Simulation summary

HSE06@PBE gives vacancy-ordered double perovskite rubidium hexabromostannate [Fm-3m] (-0.75% biaxial strain in the (001) plane) a computed band gap of 2.2 eV.
HSE06@PBE predicts that Li2Sr6SbAsO12 [R-3] (-1.6% biaxial strain in the (11-20) plane) has a computed band gap of 5.0 eV.